Relaxed structures from a DFT study of interstitial C near the interface of amorphous Al2O3 on amorphous InGaZn4O7

They can include metastable forms and reference structures, such as a clean host or a free molecule. Learned potentials proposed many of the starting structures, and made any amorphous part.

A periodic cell (Al52CGa11In11O155Zn44, charge +2), relaxed in HSE06:
274
Lattice="11 0 0 0 11 0 0 0 25.5228" pbc="T T T"
O 2.145 0.281 -0.001
Zn 3.539 4.324 0.039
Zn 0.533 1.337 0.118
O 5.471 3.861 0.15
Zn 2.382 6.822 0.159
O 8.511 7.719 0.205
Al 10.663 4.6 0.311
Ga 6.626 0.499 0.448
Zn 10.515 7.876 0.43
Zn 5.069 8.611 0.372
In 7.486 5.8 0.561
O 6.971 9.726 0.616
O 3.171 8.762 0.745
Zn 8.584 2.387 1.313
O 2.983 5.573 1.443
O 5.981 7.156 1.464
O 3.925 1.845 1.653
O 10.385 1.607 1.779
O 7.7 4.058 1.911
O 6.8 1.397 2.078
O 10.801 4.497 2.124
In 7.711 8.416 2.127
O 0.757 7.615 2.166
In 5.637 3.201 2.255
Zn 4.429 6.472 2.431
Zn 1.331 5.759 2.542
Zn 2.29 8.848 2.529
O 8.767 6.704 2.721
Zn 10.659 10.939 2.691
Ga 3.015 0.955 2.987
O 9.434 9.479 2.967
O 1.616 10.663 3.003
Zn 0.327 2.79 3.126
O 4.831 4.849 3.44
Zn 6.186 0.326 3.539
In 9.004 4.811 3.523
Zn 10.377 7.742 3.562
O 3.663 7.843 3.633
O 6.869 9.431 3.727
O 4.302 10.829 3.72
O 2.111 2.391 3.774
O 4.999 2.38 4.375
Zn 5.064 8.941 4.369
O 1.925 5.444 4.458
Ga 8.631 10.167 4.573
In 3.368 3.808 4.692
O 7.483 4.252 4.746
O 10.252 0.258 4.771
O 10.315 3.411 4.751
Zn 6.043 5.483 4.808
O 0.843 8.416 4.942
Zn 1.074 10.398 4.995
Zn 2.522 7.288 5.138
O 7.428 0.532 5.171
O 9.775 6.296 5.201
Zn 4.269 0.575 5.564
In 6.753 2.568 5.728
In 0.377 4.892 5.806
O 6.523 7.048 5.754
O 8.938 8.887 5.864
Zn 9.776 1.739 5.959
Ga 8.288 7.128 6.047
O 2.442 0.168 6.153
O 4.958 9.6 6.187
O 4.633 4.715 6.467
O 1.92 3.63 6.649
In 10.73 8.106 6.702
O 3.246 7.484 6.941
Zn 6.586 10.728 6.855
O 5.389 1.272 7.007
C 5.582 3.957 6.985
Zn 1.717 1.671 7.065
O 8.319 2.338 7.194
Zn 5.704 8.189 7.296
Zn 3.13 9.575 7.328
O 0.489 6.224 7.441
O 10.897 1.428 7.609
O 1.046 9.21 7.811
O 8.853 7.17 7.861
Zn 4.137 5.976 7.97
O 5.765 4.023 8.22
Zn 1.869 7.3 8.375
O 6.809 9.581 8.358
Ga 1.998 3.894 8.544
Zn 4.301 1.212 8.617
Zn 9.848 2.8 8.611
Zn 7.101 2.459 8.74
O 5.697 6.826 8.661
Zn 0.289 10.799 8.677
O 2.629 2.175 8.899
Zn 7.324 5.847 9.019
Zn 10.188 5.75 8.996
O 3.946 10.312 8.96
O 8.622 4.512 9.247
O 0.333 3.993 9.345
O 2.979 5.204 9.266
In 8.383 8.709 9.387
O 9.675 10.259 9.675
O 5.808 1.491 9.895
O 8.646 2.12 10.083
O 2.555 7.72 10.053
Zn 5.726 10.303 10.089
O 1.287 0.025 10.336
O 10.587 7.117 10.315
O 7.597 7.188 10.527
Zn 5.573 7.37 10.542
Ga 8.685 0.449 10.81
In 2.926 9.659 10.753
In 2.236 1.758 11.038
Ga 8.427 3.718 11.128
Zn 3.501 5.154 11.237
Ga 1.187 7.289 11.199
O 7.378 10.242 11.151
O 6.616 3.962 11.318
O 4.855 8.948 11.343
Ga 5.455 2.507 11.395
Zn 0.448 4.429 11.37
O 3.766 3.224 11.531
Zn 10.885 10.08 11.502
O 3.626 0.382 11.782
O 9.63 4.955 11.798
Zn 9.081 6.98 11.8
O 4.968 6.182 11.995
O 0.759 2.698 12.15
O 1.73 5.759 12.121
O 1.253 8.875 12.11
O 9.805 0.488 12.225
O 9.462 8.707 12.646
Zn 6.492 5.325 12.81
O 8.471 2.687 12.877
Zn 7.774 9.603 13.002
O 5.72 1.62 13.094
Zn 4.742 7.869 13.061
Ga 10.218 2.058 13.17
Al 4.207 0.544 13.412
O 8.044 6.251 13.612
Zn 9.696 5.285 13.803
Zn 0.036 8.601 13.752
O 3.008 7.545 13.91
Ga 7.141 2.442 14.121
Zn 4.327 3.292 14.077
Al 2.021 6.071 14.079
O 6.392 8.339 14.101
O 3.254 1.672 14.248
Zn 1.617 2.675 14.19
O 0.226 6.675 14.241
O 6.19 4.076 14.337
O 2.73 4.425 14.263
O 4.255 9.986 14.33
O 0.249 1.248 14.409
O 10.521 3.715 14.4
O 7.226 10.654 14.579
O 1.257 9.649 14.879
Al 7.597 7.318 14.987
Al 2.869 8.941 14.969
Al 5.818 9.767 15.253
Al 0.37 0.02 15.579
O 7.812 1.893 15.761
O 9.074 7.822 15.845
O 9.715 10.424 15.949
Al 8.13 0.185 15.974
O 4.343 5.692 16.016
O 1.815 6.012 16.005
Al 10.758 3.771 16.124
Al 5.892 4.777 16.07
Al 0.174 6.716 16.072
O 4.593 3.246 16.165
Al 2.969 4.431 16.166
O 6.818 6.373 16.223
O 1.492 3.255 16.271
O 5.342 0.163 16.544
O 10.095 5.412 16.579
O 3.197 8.42 16.606
O 6.393 8.903 16.693
O 7.386 4.149 16.982
Al 9.736 8.975 16.976
O 0.876 0.557 17.09
Al 4.836 1.778 17.112
O 0.331 8.196 17.077
O 9.842 2.872 17.254
Al 3.502 6.496 17.408
Al 7.952 2.527 17.533
Al 8.542 5.356 17.541
Al 1.608 2.006 17.552
O 7.737 0.024 17.72
Al 6.417 7.456 17.792
Al 1.921 8.652 17.83
O 3.278 1.525 17.936
O 3.069 4.728 17.941
Al 6.084 10.244 17.969
O 6.158 2.327 18.213
O 5.013 6.566 18.436
O 7.769 6.588 18.561
O 2.405 7.193 18.624
O 9.468 9.433 18.672
O 2.195 10.034 18.842
O 1.083 2.945 18.942
O 8.776 1.899 19.099
Al 10.182 3.071 19.105
O 9.161 4.574 19.098
O 5.98 8.82 19.069
Al 8.928 0.139 19.24
Al 3.31 0.335 19.247
O 5.069 0.118 19.314
Al 2.498 4.186 19.487
Al 5.722 3.09 19.722
O 3.922 3.096 20.108
O 6.431 4.685 20.055
O 1.121 5.292 20.062
Al 8.163 5.621 20.14
Al 5.173 5.925 20.071
Al 9.981 8.505 20.069
O 0.707 8.405 20.159
O 10.655 0.241 20.271
Al 1.998 6.955 20.322
Al 1.161 10.138 20.417
O 9.303 7 20.467
Al 5.023 8.637 20.548
O 3.555 5.569 20.636
O 7.74 10.802 20.559
Al 6.084 0.329 20.836
O 2.427 0.414 20.791
O 10.507 3.024 20.952
O 3.293 8.33 20.961
O 5.881 2.049 21.147
O 5.828 7.154 21.187
Al 0.55 4.358 21.406
Al 10.72 1.418 21.665
O 9.494 9.177 21.661
O 5.285 9.973 21.653
Al 4.236 2.608 21.836
O 8.351 5.537 22.014
O 2.155 3.768 22.053
O 1.809 6.625 22.127
Al 8.993 7.288 22.185
Al 8.38 10.476 22.23
O 0.927 10.062 22.373
O 9.215 1.113 22.528
Al 3.26 5.331 22.491
Al 2.322 0.307 22.576
Al 2.946 8.071 22.715
O 3.931 1.137 22.783
O 4.675 4.06 22.81
O 1.035 1.606 22.945
O 6.814 0.307 23.005
O 10.779 4.809 22.957
O 7.606 7.902 23.029
Al 5.939 7.216 23.064
O 4.176 6.833 23.164
Al 8.947 4.567 23.309
O 10.391 7.48 23.285
O 7.531 3.376 23.396
Al 10.583 9.296 23.369
Al 5.045 10.552 23.367
Al 7.869 1.655 23.517
O 3.239 9.834 23.483
Al 0.773 6.358 23.623
Al 1.605 3.265 23.75
O 8.929 9.928 23.908
Al 6 4.19 23.974
O 2.281 5.107 24.103
O 5.745 8.857 24.105
O 6.464 5.859 24.194
O 1.891 7.871 24.177
Al 7.67 8.868 24.561
O 2.951 2.704 24.751
Al 2.084 9.538 24.987
O 5.022 0.388 25.071
O 0.365 3.177 25.092
O 9.066 4.761 25.085
O 0.262 9.518 25.093
O 7.993 1.47 25.247
O 0.363 6.151 25.428
Al 3.584 1.314 25.516

A periodic cell (Al52Ga11In11O155Zn44), relaxed in r2SCAN:
273
Lattice="11 0 0 0 11 0 0 0 25.5228" pbc="T T T"
Zn 3.492 4.439 0.051
Zn 0.597 1.455 0.197
O 5.475 3.941 0.16
O 8.479 7.657 0.163
Zn 5.063 8.523 0.327
Al 10.571 4.533 0.381
Ga 6.602 0.415 0.49
Zn 2.062 7.081 0.611
Zn 10.364 7.651 0.558
O 6.977 9.654 0.581
In 7.407 5.663 0.685
O 3.217 8.871 0.835
Zn 8.61 2.147 1.428
O 5.896 7.125 1.393
O 2.878 5.586 1.472
O 3.855 1.893 1.62
O 10.389 1.308 1.745
Zn 10.907 10.321 1.765
O 7.713 3.791 1.99
O 6.764 1.246 2.106
O 0.676 7.425 2.114
In 7.701 8.32 2.119
O 10.67 4.37 2.155
In 5.661 3.087 2.274
Zn 4.4 6.413 2.404
O 8.417 6.4 2.514
Zn 1.209 5.509 2.604
Zn 3.124 9.281 2.76
O 9.594 9.332 2.841
O 1.647 10.649 2.795
Ga 2.993 1.049 3.002
O 4.828 4.755 3.275
Zn 0.044 2.063 3.516
In 8.928 4.657 3.572
O 7.006 9.508 3.629
O 4.206 10.784 3.629
Zn 10.572 7.738 3.656
O 3.959 7.819 3.73
Zn 6.169 0.398 3.759
O 2.01 2.33 3.898
O 5.07 2.284 4.314
Ga 8.78 10.222 4.379
O 1.914 5.452 4.464
Zn 5.559 8.62 4.649
O 10.356 0.438 4.678
In 3.374 3.781 4.658
Zn 5.943 5.471 4.725
Zn 0.996 10.377 4.711
O 10.207 3.311 4.861
O 7.461 4.299 5.005
O 9.83 6.3 4.991
O 0.948 8.426 4.958
O 7.686 0.57 5.057
Zn 2.623 7.288 5.069
O 6.613 7.113 5.347
Zn 4.226 0.346 5.599
O 9.112 8.898 5.68
In 0.358 4.842 5.771
Ga 8.322 7.197 5.83
O 2.305 0.134 6.014
Zn 9.319 1.683 5.951
O 4.648 4.633 6.037
In 6.276 3.016 6.144
O 5.364 9.813 6.126
Zn 1.403 1.653 6.662
O 1.843 3.541 6.686
In 10.821 8.106 6.736
O 3.224 7.83 6.833
Zn 6.797 0.101 6.915
O 5.115 1.437 6.953
O 7.857 1.892 7.231
Zn 2.566 9.637 7.329
O 0.603 6.217 7.391
O 10.725 1.567 7.614
O 8.842 7.151 7.675
Zn 5.162 8.696 7.706
Zn 4.823 5.302 7.831
O 0.731 9.459 7.904
O 6.401 4.184 8.086
Zn 2.42 6.778 8.214
Ga 2.135 3.734 8.545
O 5.65 6.957 8.465
O 6.759 9.871 8.535
Zn 4.235 1.124 8.614
Zn 7.428 5.756 8.72
O 3.874 10.152 8.72
Zn 0.12 0.033 8.793
Zn 10.003 2.917 8.763
Zn 7.126 2.572 8.877
O 3.252 5.112 9.032
Zn 10.38 5.785 8.953
O 2.659 2.098 9.131
In 8.34 8.691 9.139
O 8.908 4.522 9.257
O 0.552 4.09 9.442
O 9.556 10.254 9.79
O 5.784 1.537 9.882
O 2.511 7.62 9.912
O 8.726 2.154 10.155
O 7.63 7.137 10.334
O 10.53 7.181 10.265
Zn 5.737 10.427 10.286
O 1.266 0.039 10.41
Zn 5.62 7.279 10.375
In 2.904 9.596 10.566
Ga 8.624 0.48 10.908
Ga 8.506 3.785 11.133
Zn 3.533 5.245 11.096
Ga 1.156 7.286 11.08
O 4.844 8.851 11.185
In 2.292 1.732 11.252
Ga 5.485 2.585 11.344
O 6.688 4.007 11.311
Zn 0.492 4.457 11.411
O 3.898 0.288 11.495
Zn 10.859 10.039 11.478
O 7.216 10.543 11.498
O 3.834 3.361 11.609
Zn 9.04 7.012 11.682
O 9.67 5.032 11.846
O 5.007 6.198 11.942
O 1.781 5.808 12.084
O 1.271 8.835 12.051
O 0.644 2.705 12.154
O 9.799 0.42 12.314
O 9.437 8.655 12.68
Zn 6.496 5.334 12.802
O 8.444 2.701 12.906
Zn 4.782 7.915 12.944
O 5.636 1.721 13.125
Zn 7.839 9.671 13.094
Al 4.215 0.525 13.206
Ga 10.16 2.036 13.17
O 2.916 1.614 13.532
O 8.011 6.284 13.624
Zn 0.053 8.575 13.706
Zn 9.703 5.396 13.817
Zn 4.205 3.253 13.852
O 3.084 7.582 13.907
Al 2.092 6.11 14.04
Ga 7.107 2.45 14.144
O 6.359 8.413 14.088
Zn 1.491 2.756 14.182
O 2.67 4.43 14.257
O 0.326 6.691 14.317
O 4.246 10.091 14.261
O 10.5 3.826 14.43
O 6.18 4.091 14.371
O 0.104 1.371 14.553
O 7.199 10.719 14.633
O 1.229 9.714 14.768
Al 2.865 9.037 14.89
Al 7.593 7.412 14.953
Al 5.773 9.816 15.265
Al 0.34 0.029 15.569
O 7.787 1.929 15.798
O 4.211 2.872 15.872
O 9.052 7.855 15.852
Al 8.119 0.214 16.021
Al 6.061 4.916 15.992
O 9.698 10.442 15.988
Al 10.73 3.777 16.145
Al 3.001 4.261 16.145
O 4.402 5.462 16.098
O 1.986 6.049 16.09
Al 0.341 6.709 16.142
O 6.755 6.514 16.178
O 1.441 3.227 16.294
O 3.22 8.647 16.536
O 5.281 0.146 16.572
O 10.212 5.457 16.685
O 6.398 8.952 16.703
O 7.47 4.256 16.95
Al 9.759 8.972 16.981
O 0.917 0.502 17.085
Al 4.734 1.745 17.079
O 0.385 8.239 17.069
O 9.806 2.9 17.29
Al 7.921 2.588 17.527
Al 3.466 6.297 17.452
Al 1.582 1.977 17.592
Al 8.652 5.402 17.614
O 7.702 0.051 17.759
Al 6.386 7.484 17.78
Al 2.011 8.714 17.796
O 3.244 1.522 18.026
O 3.061 4.578 17.979
Al 6.051 10.259 17.99
O 6.071 2.45 18.101
O 5.006 6.526 18.416
O 7.764 6.618 18.554
O 2.438 7.214 18.594
O 9.479 9.445 18.68
O 2.23 10.036 18.907
O 1.034 2.91 18.984
O 8.714 1.923 19.122
Al 10.149 3.071 19.149
O 5.908 8.818 19.066
O 9.158 4.598 19.157
Al 8.907 0.15 19.251
Al 3.333 0.346 19.338
O 5.108 0.175 19.35
Al 2.469 4.141 19.575
Al 5.696 3.078 19.701
O 6.42 4.673 20.046
O 1.088 5.328 20.047
Al 5.159 5.912 20.064
Al 9.985 8.521 20.089
O 3.914 3.052 20.157
Al 8.129 5.649 20.18
O 0.711 8.416 20.197
O 10.671 0.259 20.305
Al 1.994 6.983 20.324
O 9.312 7.006 20.48
Al 1.172 10.139 20.463
O 3.533 5.561 20.619
Al 4.994 8.624 20.57
O 7.763 10.767 20.58
Al 6.124 0.319 20.903
O 2.437 0.38 20.881
O 10.456 3.051 20.979
O 3.275 8.318 20.994
O 5.926 2.055 21.14
O 5.832 7.138 21.166
Al 0.477 4.423 21.411
Al 10.712 1.451 21.699
O 9.528 9.174 21.689
O 5.263 9.965 21.655
Al 4.3 2.581 21.87
O 2.094 3.813 21.988
O 8.322 5.566 22.03
O 1.788 6.665 22.156
Al 9.029 7.306 22.215
Al 8.41 10.453 22.264
Al 3.239 5.33 22.491
O 0.913 10.064 22.52
O 9.211 1.108 22.556
Al 2.31 0.317 22.678
O 3.953 1.13 22.822
O 4.667 4.066 22.796
Al 2.93 8.05 22.783
O 1.043 1.649 22.933
O 6.815 0.288 22.976
O 10.721 4.851 22.959
O 7.608 7.96 22.981
O 4.182 6.813 23.146
Al 5.952 7.202 23.056
Al 8.892 4.587 23.345
O 7.495 3.363 23.38
O 10.408 7.493 23.361
Al 5.043 10.511 23.39
Al 7.853 1.649 23.548
Al 10.594 9.287 23.502
O 3.255 9.799 23.508
Al 1.603 3.307 23.734
Al 0.807 6.337 23.707
Al 5.985 4.215 23.98
O 8.958 9.924 23.963
O 2.246 5.089 24.06
O 5.728 8.836 24.077
O 6.508 5.867 24.159
O 1.901 7.863 24.311
Al 7.675 8.836 24.572
O 2.983 2.774 24.723
O 5.011 0.373 25.073
O 0.35 3.198 25.067
O 8.994 4.714 25.114
Al 2.121 9.549 25.051
O 2.138 0.339 25.347
O 7.947 1.423 25.263
O 0.309 6.055 25.438
O 0.263 9.489 25.378
Al 3.597 1.364 25.473
